Calculated properties

An In atom (bonded to 6 O at 2.05 to 2.32 Å) in amorphous In-Ga-O with In:Ga = 2:1 (pristine structure from quench run 5) was studied in HSE06 on r²SCAN geometries (remark: such values missed their lab check, which had only other elements; a learned potential made the glass), where its quadrupole coupling constant C_Q of ¹¹⁵In equals -270 MHz. gaseous W(NH3) (name: amminetungsten) was studied in binary-encounter-Bethe (BEB) theory on G0W0 levels//ωB97X-D3(BJ) (remark: not checked against measurements), where its maximum total EI cross section equals 13.2 Å² and its energy of the electron-impact ionisation cross-section maximum equals 50 eV.